| compound | symmetry | case | method | remark | static dielectric constant | expt. |
|---|---|---|---|---|---|---|
| BeZn2S3 | Imm2 | - | r2SCAN+D3(BJ)-ATM | - | 8 | - |
| cubic LaRa2PO6 | Fm-3m, cubic | - | DFT-r2SCAN | - | 23 | - |
| CsKAuSb | P21/m | at 2 GPa | DFT-PBEsol | doubtful | 12 | - |
| orthorhombic Al2GaBAs4 | Pmm2, orthorhombic | - | DFT-PBEsol | doubtful | 13 | - |
| orthorhombic Zn2Mg2STe3 | Pmm2, orthorhombic | ε = +3% along [100], all other strain components zero | DFT-PBEsol | doubtful | 11 | - |
| MgCdZn2TeS3 | Cm | - | DFT-PBEsol | doubtful | 10 | - |
| orthorhombic magnesium orthovanadate | Cmce, orthorhombic | (001) biaxial strain, ε = +1% | DFT-r2SCAN | - | 9 | unstrained Mg3V2O8 (orthorhombic, Cmce): static permittivity = 9.1 (ceramic, microwave frequency, sintered at 1050 C) |
| rhombohedral potassium fluoride (KF2) | R-3m, rhombohedral | - | r2SCAN+D3(BJ)-ATM | - | 7 | - |
| orthorhombic hafnium oxide | Pmn21, orthorhombic | applied [100]–[010] shear of +2.25% | DFT-r2SCAN | - | 21 | HfO2 (phase not stated): static permittivity = 25 (gate dielectric) |
| monoclinic NaAsS2 | Cc, monoclinic | - | DFT (LDA) | doubtful | 11 | - |
| monoclinic OsRbCsO2F4 | Cm, monoclinic | (001) biaxial strain, ε = -1.5% | DFT-r2SCAN | - | 8 | - |
| tetragonal zinc orthostannate | I-42m, tetragonal | - | DFT-r2SCAN | - | 8 | - |